Calculated properties

## interstitial carbon near the 4H-SiC(1-100)/SiO2 interface, 1.1 Å into the amorphous SiO2 from interface 1, bonded to 1 C + 1 O at charge +2, bonded to 1 O + 2 Si at charge -2
DFT (r2SCAN) results
remark: one site in one model; one charge is only metastable; includes a wider rearrangement of the stack; the defect moves or rebonds away from this site; the same calculation in HSE06 missed its lab check
transition level above valence band of 4H-SiC (-1/-2): 2.96 eV